Simulation summary

GaS (gallium monosulfide), two-dimensional structure | HSE06@PBE | calculated smallest direct gap: 3.417 eV
BrCCuSr₂ (space group P4/mmm) | PET-OMAD-S (machine-learned potential) (remark: without LO-TO splitting) | highest zone-center phonon: 678 cm-1
PtS₂Se₂Ti (space group P2/m), in the unit cell of SnPtS₂Se₂ | PBE+D3(BJ) (remark: doubtful) | density of states within about 0.2 eV of the Fermi level: 0.329 states/eV per atom
Co₃Mn₃Sn₂ (space group P4̄m2) | PET-OMat-S (machine-learned potential) | bulk modulus: 118 GPa
BaCaO₆Ti₂ (space group P4mm), +3% (001) biaxial strain | MACE-MPA-0 (machine-learned potential) | energy relative to the unstrained cell: 13.45 meV/atom | mean in-plane stress, positive in tension: 6.429 GPa
Al₂NbO₈Ta (space group Cm), -2% (010) biaxial strain | MACE-MPA-0 (machine-learned potential) | energy relative to the unstrained cell: 10.21 meV/atom | mean in-plane stress, positive in tension: -6.933 GPa
RuPBr (space group P-6m2), at 1 GPa | rVV10 | volume: 20.7 Å³/atom
CuGaO2 (space group P63/mmc), on the lattice of CuInO2 | GGA-PBEsol | mean distance to the nearest neighbour: 1.959 Å | mean distance from the Ga site to its 6 nearest neighbours: 2.142 Å
C₂CrMoTe₂ (space group P2/m) | GGA-PBEsol | formation energy: 0.72 eV/atom
TaN (tantalum(III) nitride) (space group I4₁md), -1% (001) biaxial strain | AM05 | calculated smallest direct gap: 0.907 eV
IrPdSi₄Ti₂ (space group Pm) | LAK | density of states within about 0.2 eV of the Fermi level: 0.465 states/eV per atom
hexagonal gadolinium sesquioxide (space group P3̄m1), [11̄00] axis strained uniaxially by -3% | optB86b-vdW+U | magnetic moment: 2.80 μB/atom